ZrCu5P [P4/mmm, tetragonal] by DFT-HSE06 -> elastic constant C33 148.1 GPa, elastic constant C44 11.92 GPa, Poisson's ratio (Hill average) 0.407, longitudinal speed of sound in a polycrystal 4.486 km/s, transverse speed of sound in a polycrystal 1.776 km/s, elastic Debye temperature 244.8 K
Ta2W2Cu [I4/mmm, tetragonal] by DFT-PBEsol -> density of states within about 0.4 eV of the Fermi level 0.657 states/eV per atom, highest zone-centre vibration of the computed cell 212.3 cm⁻¹
fluorite-type PtSn2 by optB88-vdW -> density of states within about 0.2 eV of the Fermi level 0.388 states/eV per atom, mean Fermi velocity 8.732 10⁵ m/s
Pb2Sn2SSe3 [Pmm2, orthorhombic] by DFT-r2SCAN (remark: without LO-TO splitting) -> top optical phonon 194 cm⁻¹
InB2P3 [P3m1, trigonal] by DFT-PBEsol -> energy of formation -0.08 eV per atom
LaBiIn2O6 [Imm2, orthorhombic] by DFT-PBEsol (remark: without LO-TO splitting) -> top optical phonon 616 cm⁻¹
SrThBr6 [R-3] by PET-MAD-S 1.6 (machine-learned potential) -> shear modulus (Hill average) 8.22 GPa, Young's modulus (Hill average) 19.96 GPa, elastic constant C11 19.89 GPa, elastic constant C12 4.54 GPa, elastic constant C13 8.27 GPa, elastic constant C33 24.84 GPa
BaFeRhP2 [I-4m2, tetragonal], uniaxial strain ∥ [001]: +0.5% by r2SCAN+rVV10 -> volume 18.7 Å³ per atom